compound	symmetry	functional	result
ScHf2P2	P4/mbm	r²SCAN	interband ε2 (3 eV) 12; interband ε2 (5 eV) 11
Ni4PdPt3	P4mm	r²SCAN	net moment 0.59 μB/atom
Y3BC3	P4/mmm	r²SCAN	states at the Fermi level per eV per atom of its element (Y 4d) 0.20; states at the Fermi level per eV per atom of its element (B 2p) 0.027; states at the Fermi level per eV per atom of its element (C 2p) 0.15
Sc2Ni2Zn3	C2/m	r²SCAN	volume 15.1 Å³/atom
ScZr3Ir2	Pmc21	r²SCAN	plasma frequency 2.79 eV; rms Fermi velocity 2.75 ×10⁵ m/s; resistivity times mean free path 19.1 ×10⁻¹⁶ Ω m²; lowest plasma frequency 2.40 eV; highest plasma frequency 3.27 eV; resistivity times mean free path along best axis 13.5 ×10⁻¹⁶ Ω m²
KYC8O8	P4/mcc	r²SCAN	gap slope with pressure 27.7 meV/GPa; calculated gap slope with log volume -1.21 eV; calculated least direct gap slope with log volume -1.77 eV; hydrostatic bulk modulus 43.6 GPa
BaNbO2N	P4/mmm	r²SCAN	quadrupole coupling size (Nb) 148 MHz; highest NQR line (Nb) 24.7 MHz; field gradient Vzz (O) -3.46 ×10²¹ V/m²; field gradient's asymmetry (O) 0.47; quadrupole coupling size (O) 2.14 MHz; highest NQR line (O) 0.619 MHz
Y2Rh12P7	P-3	r²SCAN	permittivity at 633 nm (ε1) 6.1; permittivity at 633 nm (ε2) 21